Calculated properties

Formula, Space group, System, Functional, Remark, Result
single Ru atom adsorbed at a close-packed step of Pt(100), -, -, transition-state theory on RPBE with r2SCAN+rVV10's prefactor, the same calculation in r2SCAN+rVV10 missed its lab check on barriers, rate per path of hopping along the step's foot (25 °C) 0.16 s⁻¹; rate per path of hopping along the step's foot (100 °C) 80 s⁻¹; rate per path of hopping along the step's foot (250 °C) 99000 s⁻¹; rate per path of hopping along the step's foot (400 °C) 5.1e+06 s⁻¹
clean GaAs(110), -, "reaction Zn (adatom) + Ga (top layer) → Zn (top layer) + Ga (adatom) (incorporation of an adatom), 1.35 nm² cell", r2SCAN+rVV10, -, mean length of the Zn atom's bonds to the host (as an adatom) 2.52 Å; mean length of the Zn atom's bonds to the host (in the top layer) 2.45 Å
AuAl₂, "Fm3̄m, cubic", "free-standing 0.42 nm thick (110) film, 2-atomic-layer-thick film", r²SCAN, -, relaxed interlayer spacing (layers 1 and 2 from the top) 2.047 Å
α-cristobalite SiO2(101) with 4.9 single silanols per nm², -, "band of the antisymmetric deformation of CH3 bonded to C (2 modes per cell) at the reacting site after the step O-H* + SiMe3(OEt) → O-SiMe2(OEt)* + CH4, 1.6 nm² cell", GGA-PBEsol, such values missed their lab check in r2SCAN+rVV10; the product may have lower forms, harmonic wavenumber (intensity-weighted mean) 1413 cm-1
amorphous In-Ga-O with In:Ga = 1:5, -, "O atom (bonded to 3 Ga; 2.98 Å from the defect) at interstitial H (charge -1; as a hydroxyl; nearest metals Ga at 2.4 Å, Ga at 2.7 Å, In at 2.7 Å, Ga at 2.8 Å and In at 3.2 Å)", r²SCAN, "not checked against measurements; a learned potential made the glass; it may ionize in a larger cell; metals trap two of the electrons, and in HSE06 such forms are almost never as stable as charge +1; without the cell's charged background, about 0.2 eV higher per unit of positive charge; with the core hole its sign may differ", initial-state O 1s binding-energy shift (relative to its element's mean in the defect-free film) -0.55 eV; initial-state O 1s binding-energy shift (relative to the same atom without the defect) -0.85 eV
reaction Al(N(CH3)2)3* → Al(N(CH3)2)2* + N(CH3)2* on Al-terminated θ-CuAl2(001) precovered with 21.9 Cu per nm², -, cell cross-section 1.83 nm^2, harmonic transition-state theory on r2SCAN+rVV10//rev-vdW-DF2, "the same calculation in rev-vdW-DF2 missed its lab check on clean surfaces' barriers; the layer has a lower arrangement that the search missed; the surface itself rearranges; the layer rearranges into a lower form than its reference; the layer is metastable; may be too fast, as any rise to the separated fragments isn't counted", log10 of the reaction probability per collision from the gas (300 °C) 0.0
the gas-phase dissociative electron attachment e⁻ + SbCl2(NHtBu) → SbCl2 + NHtBu⁻, -, -, r2SCAN-D4//ωB97X-D3(BJ), not checked against measurements, thermochemical threshold energy at 0 K 1.88 eV
Al₂O₃ (amorphous) on Ga₂O₃(2̄01) (β phase), -, Al atom (bonded to 4 O at 1.85 to 1.93 Å; 1.7 Å from the defect's centre; 4.1 Å into the amorphous Al2O3 from the interface) at an O vacancy (charge 0; 4.4 Å into the amorphous Al2O3 from the interface) in a stack, HSE, one small model of the interface; the glass has partly ordered, intrinsic-atomic-orbital (IAO) charge of Al (ground state) 0.95 e
In in place of Zn at the 180° domain wall on (21-30) in wurtzite ZnO, -, "an IDB* with a kink every 2½ cells, whose step moves those kinks, charge +1, one defect per 89 Å² of wall", PBEsol on r2SCAN+rVV10 geometries, not checked against measurements, barrier for the same area of wall without the defect 0.482 eV
zinc-blende GaAs, F-43m, "Ag on Ga's site, charge -1, spin 1/2, about C1 symmetry, nucleus: As with 3 Ga at 2.40 to 2.44 Å and 1 Ag at 2.51 Å, 4.06 Å from the atom with the most spin", HSE, sensitive to the k-mesh; the isotropic part lacks core polarization; in a test radical the isotropic part was over 25% off the all-electron value, principal ⁷⁵As hyperfine value (smallest in size) 18.9 MHz; principal ⁷⁵As hyperfine value (middle in size) 20.7 MHz; principal ⁷⁵As hyperfine value (largest in size) 123 MHz
amorphous Ga-Zn oxide (Ga:Zn = 1:5), -, "Zn atom (bonded to 4 O; 2.57 Å from the defect) at interstitial H (charge -1; as a hydroxyl; nearest metals Zn at 2.3 Å, Zn at 2.3 Å, Zn at 2.4 Å, Zn at 2.6 Å and Zn at 2.9 Å)", LAK on r2SCAN geometries, "such values missed their lab check; a learned potential made the glass; it may ionize in a larger cell; metals trap two of the electrons, and in HSE06 such forms are almost never as stable as charge +1; includes a lasting rearrangement of the glass", quadrupole coupling C_Q of ⁶⁷Zn 11.6 MHz
hydroxylated (0001) surface of α-Al₂O₃ with a bridging OH density of 15.3 nm⁻², -, "O atom (in a molecule with no bond to the surface; bonded to H and C; donating an H bond to O) of intact adsorbed tBuCOOH, 0.73 nm⁻² coverage", PBEsol ΔSCF on r2SCAN+rVV10 geometries, -, "core-level O 1s binding energy (from the vacuum level of the adsorbate-free surface, calibrated to one measured line) 537.35 eV; core-level O 1s binding-energy shift (relative to the substrate's own line) 3.01 eV"
amorphous In-Zn oxide (In:Zn = 1:5), -, "Zn atom (bonded to 4 O; 1.92 Å from the defect) at an O vacancy (charge 0; the missing O was bonded to 2 In and 2 Zn; nearest metals In at 1.7 Å, Zn at 1.9 Å, Zn at 2.1 Å, In at 2.9 Å and Zn at 3.2 Å)", HSE06 on r2SCAN geometries, such values missed their lab check; a learned potential made the glass; it may ionize in a larger cell, quadrupole coupling C_Q of ⁶⁷Zn 21.8 MHz
"MFM capacitor at V = 0 (film: Pca21 HfO₂ (001), both electrodes: Mo (110))", -, "8 cation planes thick, bcc Mo strained to fit the film, abrupt single-domain model, polarization counted from cubic fluorite, with 1/2 O removed for each outermost cation at its top interface, polarized toward the top interface, at the interface that the polarization points toward", r2SCAN+rVV10, not checked against measurements; the film reconstructed here, areal density of contacts from the film's O to the electrode's Mo 7.6 per nm²; shortest length of contacts from the film's O to the electrode's Mo 2.13 Å; mean length of contacts from the film's O to the electrode's Mo 2.26 Å; areal density of contacts from the film's Hf to the electrode's Mo 31.8 per nm²; shortest length of contacts from the film's Hf to the electrode's Mo 2.68 Å; mean length of contacts from the film's Hf to the electrode's Mo 3.21 Å
second intermediate in the aqueous cleavage of the Si-N bond of Si(OSiH3)2(NH2)-NHSiH3 (a cluster model of silicon oxynitride) by two HF, -, "3 further explicit waters, etchant at 1 mol/L, its parts already together, associative path; at this point: adduct", B3LYP-D4/C-PCM, -, Si-N distance (bond to the leaving group) 1.839 Å; Si-F distance (new bond) 1.719 Å; angle between the new bond and the bond to the leaving group 88 degrees
MoO₂Cl₂* → MoOCl₂* + O* on Mo(110) already carrying 7.1 × 10¹⁴ CO/cm², -, cell cross-section 1.12 nm^2, optB88-vdW//rev-vdW-DF2, the same calculation in rev-vdW-DF2 missed its lab check on clean surfaces' barriers; it may split as it lands, activation barrier from the adsorbed reactant 0.32 eV
"slab model of the orthorhombic Pca21 ZrO₂ (100) surface (free-standing, 6 cation layers)", -, "polar axis c, 1×2 cell, bare, doped with 1 N for O and 1 F for O per 51 Å² cell, dopants in the second cation layer", r2SCAN on r2SCAN+rVV10 geometries, the same calculation in r2SCAN+rVV10 missed its lab check; the doped film is only metastable; the doped film is only metastable with the dopants in the middle, segregation energy from the film's middle (negative if favorable) -0.103 eV per N
Si (Fd-3m) with Be on 1.56% of the Si sites (7.7×10²⁰ cm⁻³), -, "periodic array of neutral dopants, at the undoped r2SCAN lattice, no spin-orbit coupling", TASK on r2SCAN geometries, the same calculation in HSE06 missed its lab check, optical effective mass of the holes 0.378 m_e; unscreened plasma energy 2.38 eV
4H-SiC, -, "magnesium–silicon complex (MgSi–SiC), 4H polytype, charge +3, spin 1/2, on the quasi-cubic site of C and the quasi-cubic site of Si, about Cs symmetry, nucleus: Si with 4 C at 1.86 to 1.89 Å, 2.86 Å from the atom with the most spin, mean of 3 alike", HSE, the isotropic part lacks core polarization, principal ²⁹Si hyperfine value (smallest in size) -18.7 MHz; principal ²⁹Si hyperfine value (middle in size) -19.4 MHz; principal ²⁹Si hyperfine value (largest in size) -25.1 MHz
HfZrO4, Pc, "La on Hf's site next to Ta on Hf's site, polar orthorhombic phase, Hf and Zr in alternate (001) planes, charge 0, atom: O with 1 Zr at 2.02 Å, 1 Hf at 2.05 Å and 1 La at 2.22 Å, 2.2 Å from the defect", HSE06 ΔSCF on r2SCAN geometries, such values missed their lab check, core-level O 1s binding-energy shift (relative to the same site in the perfect crystal) -0.28 eV; core-level O 1s binding-energy shift (relative to the mean over O's sites in the perfect crystal) -0.52 eV
reaction CH₃CH* → CH₃* + CH* on Si/Ti-terminated C54-TiSi₂(131) (axes a < b < c), -, -, r2SCAN+rVV10//rev-vdW-DF2, the same calculation in rev-vdW-DF2 missed its lab check, activation barrier from the adsorbed reactant 1.39 eV
AuSn, "P6₃/mmc, hexagonal", "NiAs structure, sheared on the (101̄0) plane in the [1̄21̄0] direction, all other stresses zero", r²SCAN, not checked against measurements; approximate; only a few wavevectors were tested, true stress at the first instability (by a soft phonon) 3.19 GPa; engineering shear strain at the first instability 30.1 %
gaseous InCl2(OH2), -, name: aquadichloroindium, binary-encounter-Bethe (BEB) theory on G0W0 levels//ωB97X-D3(BJ), this method missed its lab check, peak total electron-impact ionization cross section 13.8 Å²
"bare cubic TaN(100), distorted", -, "reaction BH3 → BH2* + H* (dissociative adsorption), periodic surface cell, 1.54 nm²", r2SCAN+rVV10, not checked against measurements; a structure isn't fully relaxed; its electronic state is in doubt; the ideal slab's distortion is peculiar to this cell, reaction energy (from the separated reactants to the product) -2.08 eV
SiH₂I₂(ads) → SiH₂I(ads) + I(ads) over EtCp-precovered (1.9 per nm²) Co/Si-terminated CoSi(100), -, cell cross-section 1.56 nm^2, optB88-vdW//rev-vdW-DF2, "the same calculation in rev-vdW-DF2 missed its lab check on clean surfaces' barriers; the barrier may be too low, as DFT didn't follow the whole path", reverse activation barrier from the separately adsorbed products 1.40 eV; energy of the transition state relative to the gas-phase reactant -1.67 eV
polar o-Hf₀.₅Zr₀.₅O₂ with 3.12% of the cations replaced by Ba and 1.56% of the O sites left vacant as compensation, -, "(001)-oriented film at -3% epitaxial strain, biaxial, one Zr₁₆Hf₁₅BaO₆₃ special quasirandom structure, uniform switching in which polar layers become spacers and vice versa", r2SCAN+rVV10, not checked against measurements, "switching barrier 86.8 meV per formula unit; energy of the reversed state relative to the start, with the dopants left in place 43.8 meV per formula unit; spontaneous polarization (half the charge switched along c) 58.6 μC/cm²"
thallium-doped Si₃Ge (P-4m2) containing 3.8×10²⁰ cm⁻³ of substitutional Tl_Ge (3.12% of that sublattice), -, "ordered alloy, neutral dopants in a periodic supercell, undoped r2SCAN lattice parameters, without SOC", TASK on r2SCAN geometries, the same calculation in HSE06 missed its lab check, optical effective mass of the holes 0.325 m_e; unscreened plasma energy 1.26 eV
clean monoclinic HfO₂(001) slab, -, "surface O atom (bonded to 2 Hf, and to C of the adsorbate; 0.2 Å above the adsorbate-free surface's top heavy atom) beside intact adsorbed CO, 0.95 nm⁻² coverage", r2SCAN+rVV10, "the surface is metastable, as it has a lower form; a bond of the surface opens", shortest bond length O-Hf 2.20 Å; longest bond length O-Hf 2.29 Å; bond length O-C (to the adsorbate) 1.32 Å
the reaction TiI4(g) + N2H4(g) → TiN(s) + 1/2 N2(g) + 4 HI(g), -, -, rev-vdW-DF2, "this method missed its lab check, putting depositions too far uphill", electronic reaction energy 0.46 eV; reaction free energy with each gas at 1 bar (200 °C) -1.59 eV; reaction free energy with each gas at 1 bar (300 °C) -1.90 eV; reaction free energy with each gas at 1 bar (400 °C) -2.20 eV
β-ZrF4(100), -, "ligand transfer F* + CH3OH → OCH3* + HF, which hands OCH3 to a top Zr atom (originally bonded to 6 F), 1.54 nm² cell", RPBE//r2SCAN+rVV10, r2SCAN+rVV10 missed its lab check on barriers; the saddle may be that of another motion, "activation barrier (from the adsorbed state) 0.99 eV; transition-state energy (relative to the separated reactants) 0.47 eV; reverse barrier (from the adsorbed products) 0.02 eV; overall barrier (largest rise from any state to a later one, desorption included) 0.99 eV"
a Si vacancy with added 3 H near the interface of nitrided SiO2 on 4H-SiC(11-20), -, 2.2 Å into the 4H-SiC from interface 1, HISS, one site in one model; a broken-symmetry spin state; not checked against measurements, binding energy (positive if bound) relative to 3 free H atoms (charge -1 before and after) 12.85 eV
La(Hf) substitutional point defect at the 180° domain wall with (010) wall plane in FE orthorhombic Pca2_1 HfO₂, -, "tetragonal pattern kept, polar layers in register, +1% biaxial strain across the polar axis, charge -1, defect at (0, 0, 0) of the non-polar parent cell, one defect per 53 Å² of wall, wall moving with O staying in its cation tetrahedron", HSE06 on r2SCAN+rVV10 geometries, "not checked against measurements; uncorrected for its images' field, which can attract the wall", barrier for the wall to step through the defect (easier direction) 0.289 eV; barrier for the wall to step through the defect (harder direction) 0.338 eV; highest overall climb for the wall to pass the defect (easier direction) 0.505 eV; highest overall climb for the wall to pass the defect (harder direction) 0.506 eV